Simulation summary

crystal	space group	functional	mean Bader basin volume (Co) [Å³]	mean Bader basin volume (Ni) [Å³]
Co2Ni7	#162	r2SCAN	10.3	10.6